r²SCAN gives Mo at the [1-210](10-11) STGB in hcp Ru (tilt axis [1-210], boundary plane (10-11)) (substituted for Ru where the boundary is most open, one solute atom per 0.66 nm² of grain boundary) (remark: this method missed its lab check) an E_seg relative to a substitutional site in bulk Ru (negative if bound) of -0.23 eV.